First-principles data

We ran rev-vdW-DF2 with spin-orbit coupling on a bilayer of α-In2Se3 (fourfold side down) on α-In2Se3 (fourfold side up) in AcBbA BcCaB stacking (at +1% biaxial strain, sites lettered from the bottom, anions in capitals) (remark: not checked against measurements; a layer's own planes slip at some shifts, so it may keep its form only by symmetry) and found that its E_VBM(Γ) − E_vac (top side) is -6.499 eV, its proportion of the valence-band-edge state localised in layer 1 from the bottom is 2 %, its proportion of the valence-band-edge state localised in layer 2 from the bottom is 98 %, its CBM energy at the Γ point referenced to the top-surface vacuum level is -6.070 eV, its fraction of the CBM state localized on layer 1 from the bottom is 48 % and its fraction of the CBM state localized on layer 2 from the bottom is 52 %.
We ran RPBE on rescaled r2SCAN geometries on a free-standing 0.74 nm diameter [100] nanowire of PtSi [Pnma] (16 atoms per repeat, as Pt8Si8, 300 K, current along the wire) (remark: not checked against measurements; partly reconstructed from the ideal cut) and found that its ballistic conductance at E − EF = -0.2 eV is 2.26 G₀, its ballistic conductance at E − EF = -0.1 eV is 1.90 G₀, its ballistic conductance at E − EF = +0.1 eV is 2.47 G₀ and its ballistic conductance at E − EF = +0.2 eV is 2.17 G₀.
We ran rev-vdW-DF2 on SiHCH3(a) → CH3(a) + SiH(a) on the cobalt (0001) surface and found that its C-Si bond length in the transition state (breaking bond) is 2.29 angstrom, its transition-state imaginary-mode wavenumber with immobile slab atoms, sign dropped is 206 cm-1, its net charge on the adsorbate at the saddle point (Bader partitioning) is 0.21 e and its E_ZPE(TS) − E_ZPE(IS) is -0.01 eV.
We ran PBE0-D3(BJ)//ωB97X-D3(BJ) on the gas-phase ion-pair formation e⁻ + WF6(SMe2) → WF6⁻ + Me2S⁺ + e⁻ (remark: not checked against measurements) and found that its thermochemical threshold Eth(0 K) is 5.64 eV.
We ran r2SCAN on V_ZnH_2 near the interface of amorphous HfO2 on amorphous InGaZn4O7 (d_int = 2.2 Å (in a-InGaZn4O7, from interface #1)) (remark: one site in one model; shallow levels aren't counted; the passivant doesn't stay bonded at the defect; the defect moves or rebonds away from this site; includes a wider rearrangement of the stack) and found that its equilibrium charge state for EF = E_VBM of a-InGaZn4O7 is 3 e and its stable charge state at the CBM of amorphous InGaZn4O7 is 0.00 e.
We ran ωB97M-V//ωB97X-D3(BJ) on gaseous Sn(CH2Ph)Cl3 (name: (benzyl)trichlorotin) (remark: not checked against measurements) and found that its IP_vert is 8.94 eV, its ionization energy (adiabatic) is 8.59 eV, its E(neutral) − E(anion) with both at the neutral equilibrium geometry is 0.42 eV, its EA_ad is 1.91 eV and its vertical detachment energy (VDE) of the anion is 3.44 eV.
We ran r2SCAN+rVV10 on the etch step *MoCl2 + *Cl → MoCl3(g) (the Mo is an adatom, and takes Cl from the terrace) on Mo(110) with 0.9 Cl/nm² on the terrace (1.12 nm² supercell) (remark: not checked against measurements; other bonds change too; the open-shell product is less sure) and found that its highest overall barrier between any state and a later state, with the desorption step counted is 6.01 eV.
When the reaction Ir(acac)(CO)2(g) → Ir(s) + 13/4 C(s) + 2 CO2(g) + 7/4 CH4(g) (acac: acetylacetonate) is calculated with RPBE//rev-vdW-DF2 (remark: this method missed its lab check, putting depositions too far uphill), the E_elec(products) − E_elec(reactants) is -2.17 eV, the ΔG_rxn (200 °C, each gas at 1 bar) is -3.81 eV, the ΔG_rxn (300 °C, each gas at 1 bar) is -4.12 eV and the ΔG_rxn (400 °C, each gas at 1 bar) is -4.43 eV.